Relaxed structures from a DFT study of interstitial Cu near the interface of SiO2 on Si3N4

They can include metastable forms and reference structures, such as a clean host or a free molecule. Learned potentials proposed many of the starting structures, and made any amorphous part.

A periodic cell (CuH11N81O75Si97, charge +1), relaxed in HSE06:
265
Lattice="11.3 0 0 0 11.3 0 0.0291 0.0511 25.4063" pbc="T T T"
O 6.306 10.143 0.141
Si 6.872 8.629 0.263
Si 3.222 9.732 0.32
O 10.5 10.603 0.331
O 9.037 5.909 0.353
N 1.799 6.476 0.357
N 10.723 7.87 0.439
Si 9.642 2.265 0.708
O 5.006 5.917 0.795
N 4.203 8.371 0.818
N 1.682 9.271 0.883
O 11.09 2.962 0.954
Si 1.159 2.035 1.076
Si 6.14 4.797 1.091
N 3.785 11.147 1.091
N 8.303 3.113 1.29
Si 3.489 3.836 1.334
Si 5.515 10.915 1.289
Si 10.024 6.62 1.436
N 6.275 1.043 1.619
O 2.569 2.546 1.678
N 5.102 3.516 1.721
N 9.269 0.886 1.826
N 6.636 7.966 1.837
Si 10.628 11.146 1.902
N 11.214 5.512 2.015
Si 1.535 6.138 1.985
Si 7.779 1.609 2.077
N 0.686 0.891 2.222
N 2.724 4.966 2.342
N 7.129 5.29 2.422
Si 5.041 8.423 2.391
Si 1.312 9.199 2.587
Si 5.525 2.159 2.728
Si 8.046 3.9 2.815
N 10.988 9.778 2.85
N 5.213 10.063 2.802
N 9.156 7.115 2.903
Si 3.762 11.027 2.893
Si 7.401 6.926 2.969
H 10.274 9.071 2.977
N 1.479 7.548 3.085
N 7.082 2.553 3.41
Si 10.988 4.619 3.473
H 3.623 6.898 3.478
N 2.391 10.188 3.515
N 4.314 1.271 3.634
N 0.884 3.423 3.742
N 9.498 3.846 3.747
N 4.41 7.489 3.693
Si 0.715 1.693 3.843
Si 2.388 4.237 3.856
H 9.741 1.891 4.123
N 10.467 1.271 4.444
Si 9.66 6.717 4.545
N 11.166 5.997 4.648
N 6.825 7.381 4.582
N 2.42 5.666 4.733
Si 1.349 6.918 4.737
N 1.969 1.138 4.905
N 3.436 3.523 4.998
Si 3.531 1.86 5.115
N 8.434 5.556 5.101
Si 1.898 10.714 5.11
H 7.418 2.458 5.212
Si 5.244 7.203 5.17
Si 9.027 4.025 5.469
N 0.329 10.407 5.672
Si 10.284 0.301 5.783
N 9.265 7.774 5.85
Si 7.786 6.847 5.926
N 8.065 2.71 5.965
Si 3.312 4.987 5.967
N 4.872 5.66 6.021
N 1.862 7.692 6.22
N 3.075 10.136 6.243
N 8.921 10.674 6.274
H 10.83 5.025 6.391
H 5.555 10.662 6.427
N 5.065 8.27 6.559
N 4.182 1.527 6.686
N 10.16 4.32 6.67
Si 3.358 8.518 6.807
Si 9.295 9.08 6.901
Si 4.284 11.124 6.976
N 10.733 0.845 7.316
N 2.285 5.163 7.375
Si 5.795 5.264 7.437
N 7.003 6.548 7.396
Si 0.355 10.632 7.383
Si 7.47 2.483 7.558
N 6.065 3.537 7.652
N 7.694 9.155 7.738
Si 7.979 10.89 7.749
Si 1.835 6.785 7.75
N 6.795 0.864 7.919
Si 6.329 8.129 7.856
N 10.761 9.276 7.951
N 1.632 0.202 8.142
Si 4.68 2.541 8.093
N 0.586 3.153 8.269
Si 10.253 3.791 8.256
N 3.171 7.684 8.331
Si 0.533 1.489 8.412
N 8.931 2.707 8.508
Si 1.959 4.057 8.634
N 4.215 10.838 8.701
N 3.267 3.079 8.882
N 4.908 5.536 8.853
N 0.587 6.943 8.944
Si 5.663 0.364 9.239
N 8.878 11.155 9.185
Si 0.242 8.597 9.302
Si 4.303 7.009 9.446
Si 2.593 10.964 9.434
N 5.622 8.139 9.466
Si 9.41 1.451 9.583
N 10.224 4.852 9.6
H 5.279 4.976 9.611
N 5.095 1.852 9.711
N 1.692 9.542 9.866
N 11.09 1.26 9.969
H 9.378 4.825 10.149
N 1.713 4.825 10.166
Si 0.251 5.734 10.209
N 6.469 10.642 10.299
Si 3.564 2.29 10.417
N 2.408 0.987 10.668
Si 8.054 11.172 10.675
Si 5.874 9.131 10.845
N 10.907 8.674 10.892
N 8.442 1.569 10.978
N 3.865 6.487 11.037
H 8.803 7.03 11.04
Si 0.653 0.851 11.368
Si 2.929 5.017 11.354
Si 1.175 9.205 11.465
N 3.669 3.469 11.713
N 11.175 6.247 11.845
Si 9.977 7.529 11.768
O 7.055 8.737 11.923
N 4.479 9.162 11.915
N 8.712 10.751 12.23
Si 3.765 7.631 12.319
N 0.949 10.67 12.274
N 2.041 8.015 12.409
Si 9.086 1.164 12.487
N 10.79 1.587 12.592
O 2.238 5.415 12.783
O 5.603 4.733 12.94
Si 1.157 6.613 12.939
Si 7.447 9.932 12.996
N 6.095 11.053 13.036
Si 4.529 3.526 13.252
N 9.614 8.155 13.321
Si 4.619 10.232 13.312
H 10.174 8.979 13.514
O 3.268 11.105 13.519
O 5.413 2.234 13.591
O 8.047 1.632 13.67
N 4.652 7.047 13.761
Si 1.705 10.739 13.793
Si 6.005 5.957 13.917
O 7.453 6.744 13.902
Si 6.516 1.14 13.951
Si 0.121 1.878 14.127
O 1.182 3.085 14.202
O 0.842 6.882 14.523
Si 8.413 7.934 14.513
O 0.941 0.571 14.618
O 3.601 3.721 14.616
N 7.58 9.437 14.647
O 1.499 9.431 14.692
N 4.857 9.541 14.899
O 10.261 2.148 15.199
Si 4.517 7.917 15.247
O 6.189 5.159 15.329
Si 2.247 3.283 15.416
O 6.404 0.528 15.468
Si 1.529 8.025 15.462
Si 6.296 10.189 15.615
O 3.048 7.644 15.843
O 9.114 7.749 15.961
O 2.42 1.873 16.258
O 5.624 7.396 16.343
O 1.535 4.358 16.46
Si 6.321 5.967 16.713
Si 10.252 1.969 16.792
O 10.502 5.779 16.848
O 0.822 8.244 16.9
O 8.765 1.521 17.164
Si 9.29 6.768 17.221
O 6.174 9.96 17.234
O 0.09 0.941 17.28
O 7.815 6.091 17.342
Si 1.697 0.891 17.377
Si 0.216 4.645 17.393
O 10.59 3.345 17.534
O 1.976 10.569 17.512
O 5.474 5.124 17.761
Si 1.254 9.236 18.115
O 4.696 2.784 18.396
Si 7.983 1.775 18.537
O 7.291 3.236 18.58
Si 5.843 10.764 18.599
O 6.855 0.684 18.729
O 2.272 1.562 18.741
Si 5.819 3.898 18.734
O 9.648 7.495 18.658
O 4.392 0.154 18.755
O 11.15 9.659 18.839
O 0.6 5.07 18.896
Si 3.836 1.63 19.135
O 2.144 8.382 19.197
Si 9.969 8.818 19.53
O 9.058 1.491 19.708
O 8.58 9.573 19.8
O 6.041 9.826 19.922
O 5.779 4.602 20.185
O 3.868 6.541 20.231
Si 0.766 4.954 20.487
Si 2.542 7.452 20.477
O 3.927 2.08 20.684
O 1.851 3.795 20.743
Si 7.361 9.852 20.849
O 1.325 6.435 20.913
Si 4.864 5.574 21.087
O 10.532 8.648 21.119
Si 8.972 0.982 21.231
O 10.665 4.582 21.303
Si 3.149 3.215 21.52
O 7.673 11.318 21.505
O 10.239 11.327 21.583
O 2.896 8.426 21.734
O 8.991 2.391 22.033
O 4.016 4.512 21.966
O 5.827 6.486 22
O 7.265 8.702 22.005
Cu 9.652 7.242 22.21
Si 10.848 9.964 22.159
O 1.126 10.219 22.33
Si 10.064 3.539 22.449
O 2.673 2.451 22.834
Si 6.775 7.416 22.887
O 11.307 2.688 22.988
Si 2.201 9.178 22.971
O 8.152 6.53 23.26
O 10.14 9.443 23.512
O 9.329 4.355 23.649
Si 1.422 2.944 23.695
O 1.457 4.624 23.753
O 1.259 8.141 23.797
O 3.678 6.549 24.019
O 3.214 9.816 24.067
N 6.126 7.766 24.409
Si 8.351 5.349 24.462
Si 2.543 5.505 24.597
H 9.553 1.852 24.733
O 1.492 1.89 24.919
O 6.926 4.796 25
Si 9.964 9.278 25.128
O 3.355 4.237 25.19
Si 4.702 7.162 25.155
O 8.441 8.88 25.331
Si 1.083 7.994 25.401

A periodic cell (CuH11N81O75Si97, charge +1), relaxed in HSE06:
265
Lattice="11.3 0 0 0 11.3 0 0.0291 0.0511 25.4063" pbc="T T T"
O 6.303 10.145 0.144
Si 6.878 8.63 0.249
N 1.793 6.471 0.34
Si 3.225 9.726 0.306
O 10.519 10.599 0.33
O 9.008 5.929 0.353
N 10.725 7.884 0.429
Si 9.581 2.151 0.685
O 5.009 5.912 0.777
N 4.198 8.36 0.809
O 11.063 2.843 0.901
N 1.686 9.266 0.883
Si 1.179 1.941 1.047
Si 6.133 4.787 1.084
N 3.777 11.14 1.095
N 8.31 3.063 1.306
Si 3.485 3.818 1.319
Si 5.507 10.905 1.291
Si 9.983 6.681 1.424
N 6.261 1.032 1.637
O 2.554 2.529 1.646
N 5.091 3.509 1.729
N 9.235 0.817 1.839
N 6.627 7.955 1.826
N 11.19 5.498 1.947
Si 10.615 11.103 1.906
Si 1.548 6.148 1.976
Si 7.763 1.577 2.115
N 0.674 0.856 2.223
N 2.705 4.947 2.321
N 7.128 5.275 2.417
Si 5.034 8.409 2.378
Si 1.313 9.192 2.579
Si 5.51 2.151 2.735
Si 8.037 3.881 2.808
N 5.205 10.047 2.803
N 9.144 7.127 2.901
N 10.986 9.747 2.859
Si 3.759 11.011 2.895
Si 7.386 6.919 2.961
H 10.274 9.04 2.991
N 1.474 7.535 3.07
N 7.067 2.547 3.424
Si 10.974 4.608 3.454
H 3.637 6.861 3.469
N 2.385 10.175 3.517
N 4.299 1.261 3.634
N 0.871 3.413 3.708
N 9.491 3.84 3.737
N 4.406 7.474 3.684
Si 0.704 1.68 3.836
Si 2.377 4.226 3.845
H 9.733 1.896 4.131
N 10.457 1.264 4.436
Si 9.652 6.716 4.537
N 11.162 5.993 4.593
N 6.821 7.374 4.576
N 2.414 5.655 4.716
Si 1.351 6.91 4.726
N 1.956 1.133 4.898
N 3.422 3.514 4.987
Si 3.52 1.852 5.114
N 8.434 5.556 5.092
Si 1.889 10.707 5.108
H 7.411 2.468 5.212
Si 5.239 7.197 5.163
Si 9.027 4.026 5.466
N 0.321 10.403 5.668
Si 10.277 0.298 5.781
N 9.269 7.769 5.845
Si 7.783 6.845 5.921
N 8.064 2.715 5.962
Si 3.305 4.981 5.958
N 4.865 5.653 6.01
N 1.856 7.685 6.204
N 3.07 10.132 6.237
N 8.916 10.671 6.268
H 10.847 5.013 6.388
H 5.548 10.66 6.419
N 5.061 8.265 6.548
N 4.175 1.524 6.68
N 10.165 4.319 6.66
Si 3.355 8.514 6.798
Si 9.294 9.079 6.896
Si 4.279 11.122 6.973
N 10.73 0.846 7.309
N 2.275 5.16 7.36
Si 5.788 5.261 7.429
N 6.998 6.544 7.387
Si 0.35 10.633 7.38
Si 7.468 2.482 7.555
N 6.061 3.535 7.643
Si 1.829 6.783 7.743
N 7.691 9.15 7.727
Si 7.974 10.888 7.745
N 6.791 0.864 7.908
Si 6.325 8.126 7.851
N 10.757 9.275 7.944
N 1.629 0.202 8.132
Si 4.676 2.54 8.088
N 0.585 3.153 8.26
Si 10.252 3.791 8.251
N 3.165 7.681 8.318
Si 0.531 1.489 8.408
N 8.93 2.708 8.5
Si 1.956 4.058 8.628
N 4.21 10.837 8.695
N 4.9 5.537 8.842
N 3.265 3.082 8.873
N 0.581 6.944 8.932
Si 5.66 0.364 9.233
N 8.875 11.155 9.178
Si 0.238 8.598 9.298
Si 4.299 7.01 9.44
Si 2.587 10.966 9.429
N 5.618 8.14 9.457
Si 9.407 1.45 9.577
N 10.22 4.855 9.59
H 5.269 4.977 9.601
N 5.091 1.852 9.702
N 1.688 9.543 9.856
N 11.087 1.259 9.961
H 9.381 4.814 10.149
N 1.711 4.831 10.154
Si 0.247 5.737 10.203
N 6.469 10.64 10.284
Si 3.561 2.293 10.412
N 2.403 0.992 10.656
Si 8.052 11.173 10.671
Si 5.872 9.133 10.84
N 10.905 8.676 10.886
N 8.439 1.57 10.968
N 3.865 6.49 11.028
H 8.8 7.034 11.036
Si 2.928 5.02 11.345
Si 0.647 0.855 11.367
Si 1.173 9.207 11.459
N 3.669 3.474 11.702
N 11.171 6.25 11.835
Si 9.972 7.534 11.766
O 7.056 8.743 11.913
N 4.477 9.168 11.904
N 8.71 10.756 12.223
Si 3.767 7.635 12.313
N 0.95 10.674 12.264
N 2.041 8.013 12.39
Si 9.083 1.169 12.481
N 10.788 1.591 12.585
O 2.234 5.416 12.771
O 5.6 4.74 12.936
Si 1.156 6.616 12.929
Si 7.444 9.937 12.993
N 6.095 11.061 13.019
Si 4.525 3.534 13.249
N 9.612 8.162 13.316
Si 4.621 10.241 13.304
H 10.182 8.977 13.516
O 3.272 11.12 13.499
O 5.406 2.239 13.582
O 8.04 1.644 13.654
N 4.657 7.057 13.749
Si 1.713 10.748 13.784
Si 6.511 1.147 13.941
Si 6.008 5.965 13.913
O 7.455 6.754 13.892
Si 0.113 1.881 14.128
O 1.161 3.098 14.208
O 0.844 6.888 14.507
Si 8.412 7.943 14.515
O 0.946 0.577 14.607
O 3.589 3.733 14.602
N 7.574 9.445 14.641
O 1.522 9.431 14.666
N 4.856 9.553 14.89
O 10.24 2.125 15.19
Si 4.523 7.927 15.237
O 6.194 5.17 15.325
Si 2.237 3.301 15.415
Si 1.538 8.029 15.448
O 6.401 0.536 15.455
Si 6.293 10.199 15.62
O 3.055 7.639 15.826
O 9.114 7.772 15.958
O 2.42 1.891 16.248
O 5.639 7.414 16.324
O 1.535 4.382 16.454
Si 6.335 5.986 16.708
Si 10.242 1.986 16.79
O 10.511 5.819 16.843
O 0.826 8.255 16.872
O 8.761 1.542 17.188
Si 9.299 6.807 17.235
O 6.171 9.982 17.236
O 0.093 0.977 17.279
O 7.826 6.112 17.334
Si 1.698 0.91 17.371
Si 0.21 4.673 17.383
O 10.572 3.379 17.495
O 1.975 10.589 17.483
O 5.478 5.151 17.754
Si 1.22 9.268 18.085
O 4.694 2.807 18.374
Si 7.979 1.803 18.561
O 7.282 3.264 18.594
Si 5.85 10.78 18.612
O 6.852 0.708 18.736
O 2.277 1.58 18.733
Si 5.809 3.925 18.73
O 9.653 7.532 18.659
O 11.098 9.714 18.728
O 4.396 0.174 18.758
O 0.589 5.071 18.894
Si 3.842 1.651 19.121
O 2.087 8.413 19.188
Si 9.981 8.866 19.535
O 9.043 1.544 19.746
O 8.573 9.609 19.783
O 6.043 9.845 19.932
O 5.734 4.628 20.18
O 3.833 6.582 20.199
Si 0.739 4.973 20.486
Si 2.498 7.483 20.461
O 3.932 2.124 20.667
O 1.823 3.805 20.755
O 1.315 6.439 20.915
Si 7.374 9.857 20.855
O 10.608 8.772 21.048
Si 4.835 5.632 21.064
Si 8.956 1.007 21.263
O 10.659 4.553 21.302
Si 3.149 3.258 21.493
O 7.663 11.334 21.516
O 10.234 0.092 21.636
O 2.862 8.459 21.717
O 3.977 4.572 21.957
O 5.781 6.551 21.974
O 7.283 8.714 22.008
O 8.953 2.424 22.08
Si 10.834 9.977 22.132
O 1.11 10.278 22.384
Si 10.057 3.551 22.453
O 2.705 2.485 22.825
Si 6.813 7.408 22.856
O 11.298 2.674 22.996
Si 2.182 9.214 22.958
O 8.078 6.451 23.248
O 10.126 9.473 23.497
Si 1.428 2.88 23.67
O 9.426 4.36 23.749
O 1.41 4.59 23.844
O 1.275 8.148 23.793
O 3.692 6.55 24.009
O 3.215 9.824 24.064
Si 8.319 5.369 24.428
N 6.139 7.781 24.393
Si 2.583 5.506 24.593
H 9.48 1.76 24.707
O 1.512 1.819 24.889
O 6.939 4.737 25.022
Si 4.732 7.171 25.133
Si 9.963 9.291 25.083
O 3.382 4.227 25.172
Cu 11.21 4.753 25.382
Si 1.082 8.007 25.382
O 8.455 8.896 25.384

A periodic cell (CuH11N81O75Si97, net moment 1 μB), relaxed in HSE06:
265
Lattice="11.3 0 0 0 11.3 0 0.0291 0.0511 25.4063" pbc="T T T"
Si 0.987 7.962 0.024
O 8.369 8.989 0.004
O 6.163 10.182 0.106
Si 6.842 8.688 0.256
Si 3.139 9.645 0.314
O 10.492 10.6 0.336
O 9.043 5.846 0.373
N 1.877 6.607 0.439
N 10.658 7.883 0.432
Si 9.565 2.215 0.775
O 5.009 5.975 0.766
N 4.204 8.412 0.827
N 1.614 9.303 0.923
Si 2.038 1.037 0.975
Si 6.112 4.822 1.039
N 3.516 11.197 1.135
N 8.154 3.011 1.237
O 10.809 3.164 1.249
Si 3.438 3.86 1.197
Si 5.405 10.972 1.248
O 2.746 2.406 1.364
Si 9.989 6.641 1.433
N 6.158 1.081 1.565
N 5.053 3.568 1.658
N 6.628 8.006 1.842
N 9.229 0.844 1.873
Si 10.639 11.114 1.893
N 11.236 5.556 1.976
Si 1.571 6.171 2.026
N 0.801 0.786 2.15
Si 7.692 1.553 2.082
N 2.633 4.86 2.3
N 7.11 5.283 2.374
Si 5.043 8.428 2.387
Si 1.289 9.182 2.634
Si 5.441 2.22 2.681
Si 10.915 4.026 2.695
N 5.144 10.107 2.719
Si 7.962 3.86 2.758
Si 7.41 6.91 2.94
N 9.152 7.125 2.887
N 10.97 9.756 2.871
H 10.249 9.062 3.031
Si 3.74 11.012 3.024
N 1.556 7.559 3.11
N 6.991 2.533 3.398
N 4.266 1.292 3.624
N 0.878 3.301 3.595
N 9.48 3.753 3.579
H 3.439 7.292 3.564
N 2.393 10.142 3.583
N 4.402 7.557 3.711
Si 0.786 1.593 3.769
Si 2.291 4.237 3.854
H 9.8 1.803 4.064
N 10.525 1.164 4.356
Si 9.733 6.741 4.534
N 6.803 7.288 4.537
N 2.423 5.676 4.702
Si 1.373 6.966 4.798
N 1.983 1.093 4.921
N 11.218 6.266 4.878
N 3.351 3.514 4.998
N 8.514 5.518 5.032
Si 3.511 1.87 5.141
H 7.458 2.471 5.169
Si 5.243 7.183 5.163
Si 1.924 10.678 5.18
Si 9.148 3.993 5.339
N 0.354 10.356 5.695
Si 10.324 0.271 5.758
N 9.158 7.816 5.795
N 8.14 2.709 5.896
Si 3.304 4.994 5.937
Si 7.799 6.778 5.86
N 4.875 5.645 6.01
H 10.915 5.013 6.21
N 2.024 7.717 6.244
N 3.153 10.146 6.261
N 8.949 10.676 6.273
H 5.615 10.678 6.426
N 10.305 4.244 6.522
N 5.143 8.264 6.56
N 4.22 1.541 6.681
Si 3.457 8.531 6.851
Si 9.283 9.062 6.882
Si 4.348 11.144 6.98
N 10.775 0.85 7.282
N 2.336 5.181 7.379
Si 5.824 5.255 7.414
N 7.043 6.517 7.357
Si 0.354 10.616 7.4
Si 7.54 2.494 7.495
N 6.12 3.532 7.611
Si 1.923 6.809 7.76
Si 6.4 8.107 7.849
N 7.732 9.169 7.773
Si 8.026 10.899 7.755
N 6.845 0.88 7.906
N 10.758 9.262 7.955
N 1.656 0.183 8.13
Si 4.74 2.552 8.089
Si 10.334 3.8 8.139
N 0.658 3.145 8.232
Si 0.576 1.488 8.387
N 3.26 7.692 8.376
N 8.996 2.729 8.451
Si 2.013 4.061 8.618
N 4.263 10.852 8.702
N 3.324 3.087 8.877
N 4.972 5.516 8.856
N 0.662 6.964 8.941
Si 5.719 0.376 9.238
N 8.929 11.189 9.182
Si 0.266 8.598 9.296
Si 2.628 10.964 9.423
N 10.286 4.875 9.487
Si 4.384 6.989 9.465
N 5.711 8.11 9.474
Si 9.452 1.493 9.565
H 5.359 4.951 9.602
N 5.148 1.864 9.71
N 1.716 9.55 9.855
N 11.133 1.283 9.951
H 9.41 4.868 9.987
N 1.752 4.82 10.152
Si 0.294 5.739 10.169
N 6.525 10.648 10.293
Si 3.606 2.288 10.409
N 2.447 0.987 10.65
Si 8.108 11.197 10.673
Si 5.949 9.124 10.838
N 10.936 8.673 10.892
N 8.489 1.6 10.964
N 3.926 6.459 11.048
H 8.834 7.022 11.025
Si 2.963 5.004 11.348
Si 0.687 0.861 11.355
Si 1.207 9.205 11.453
N 3.682 3.451 11.72
N 11.206 6.239 11.814
Si 10.004 7.52 11.76
O 7.132 8.75 11.92
N 4.549 9.133 11.905
N 8.757 10.786 12.235
Si 3.812 7.615 12.317
N 0.985 10.674 12.257
N 2.083 8.006 12.38
Si 9.12 1.201 12.483
N 10.836 1.601 12.588
O 2.261 5.404 12.772
Si 1.188 6.609 12.915
O 5.593 4.702 12.985
Si 7.508 9.94 13.006
N 6.144 11.046 13.027
Si 4.509 3.499 13.281
N 9.622 8.132 13.318
Si 4.68 10.207 13.297
H 10.216 8.921 13.547
O 3.33 11.082 13.47
O 8.043 1.68 13.631
O 5.392 2.204 13.611
N 4.672 7.035 13.773
Si 1.77 10.738 13.763
Si 6.535 1.141 13.942
Si 6.01 5.932 13.949
O 7.456 6.723 13.912
Si 0.135 1.849 14.149
O 1.07 3.142 14.354
O 0.868 6.894 14.493
Si 8.422 7.912 14.524
O 1.075 0.611 14.581
O 3.556 3.679 14.628
O 1.541 9.436 14.662
N 7.61 9.431 14.66
N 4.895 9.53 14.89
O 10.21 1.894 15.18
Si 4.544 7.911 15.257
O 6.19 5.142 15.365
Si 1.555 8.032 15.446
O 6.445 0.526 15.458
Si 2.22 3.299 15.501
Si 6.314 10.193 15.634
O 3.07 7.646 15.837
O 9.119 7.712 15.965
O 2.399 1.897 16.351
O 5.639 7.381 16.362
O 1.592 4.411 16.549
Si 10.228 1.906 16.786
Si 6.326 5.946 16.756
O 10.549 5.817 16.921
O 0.84 8.258 16.869
O 8.742 1.52 17.222
O 6.115 9.997 17.248
O 0.084 0.934 17.342
O 10.568 3.353 17.348
Si 9.299 6.771 17.264
Si 0.222 4.634 17.436
O 7.826 6.072 17.364
Si 1.691 0.892 17.463
O 1.989 10.571 17.543
O 5.465 5.106 17.799
Si 1.239 9.231 18.115
Si 7.949 1.783 18.588
O 4.628 2.794 18.576
O 7.238 3.236 18.624
O 9.632 7.51 18.681
Si 5.809 10.768 18.651
O 6.824 0.684 18.752
O 2.233 1.542 18.846
Si 5.774 3.905 18.821
O 11.114 9.665 18.759
O 4.37 0.167 18.895
O 0.53 4.882 18.985
O 2.107 8.352 19.197
Si 3.779 1.626 19.313
Si 9.979 8.834 19.559
O 9.006 1.528 19.774
O 8.573 9.591 19.782
O 6.037 9.786 19.929
O 5.737 4.62 20.26
O 3.796 6.505 20.322
Si 2.458 7.422 20.502
Si 0.712 4.89 20.588
O 3.813 2.037 20.879
O 1.831 3.775 20.892
O 1.238 6.409 20.878
Si 7.367 9.803 20.853
O 10.589 8.725 21.073
Si 4.812 5.563 21.186
Si 8.915 0.958 21.28
O 10.636 4.429 21.371
O 7.623 11.281 21.522
O 10.196 11.334 21.603
Si 3.071 3.204 21.74
O 2.796 8.431 21.741
O 7.295 8.652 21.993
O 8.904 2.339 22.136
O 4.007 4.485 22.096
O 5.787 6.494 22.059
Si 10.805 9.946 22.142
O 1.079 10.274 22.38
Si 10.071 3.41 22.521
Si 6.842 7.369 22.891
O 11.28 2.423 22.972
Si 2.133 9.205 22.977
O 2.61 2.483 23.094
O 8.127 6.442 23.286
O 10.081 9.472 23.505
O 1.266 5.237 23.646
O 9.404 4.246 23.776
O 1.208 8.205 23.848
Si 1.261 2.459 23.985
O 3.685 6.725 23.989
O 3.178 9.825 24.087
Si 8.362 5.319 24.439
N 6.16 7.815 24.405
Si 2.495 5.713 24.515
H 9.804 1.81 24.818
O 1.484 1.068 24.884
O 6.923 4.772 24.987
Cu 0.407 4.259 25.112
O 3.295 4.409 25.096
Si 4.733 7.22 25.122
Si 9.929 9.301 25.095
